Computed values

hexagonal Pd$_3$Y$_7$(10-11) (P6$_3$mc) by r2SCAN => specific surface energy 1.06 J/m^2
CsLaTe4 (P4/nbm), (310) surface by r2SCAN => specific surface energy 0.36 J/m^2
tetragonal Tl$_2$Pd$_5$Y(001) (I4/mmm) by r2SCAN => specific surface energy 0.20 J/m^2
tetragonal Al$_3$Ru$_4$Ta(112) (P4/mmm) by r2SCAN => specific surface energy 2.64 J/m^2